First-principles data

| compound | case | theory | remark | binding energy per atom against isolated adatoms (positive if bound) [eV] | energy to detach one atom as an isolated adatom [eV] | energy per atom relative to the bulk metal [eV] | binding energy per atom against free atoms (positive if bound) [eV] | energy to split into adsorbed clusters of 3 and 2 atoms [eV] |
|---|---|---|---|---|---|---|---|---|
| Nb_5 cluster on the clean TiN(100) surface | lowest-lying isomer found, unreacted with the support | r2SCAN+rVV10 | this method missed its lab check | 1.96 | 1.72 | 1.56 | 5.20 | 2.87 |